Calculated properties

TbScSe2 (space group Fd-3m), (100) surface
functional: r²SCAN
surface energy per unit area: 0.57 J/m^2